Computed values

formula & system & method & remark & quadrupole coupling C_Q of ¹⁷O [MHz] \\
\hline
amorphous InGaZnO4 & O atom (bonded to 3 In and 1 Zn; 2.77 Å from the defect) at interstitial H (charge +1; as a hydroxyl; nearest metals In at 2.6 Å, In at 2.6 Å, In at 2.8 Å, Ga at 3.3 Å and In at 3.3 Å) & LAK on r²SCAN geometries & such values missed their lab check; a learned potential made the glass & 2.31 \\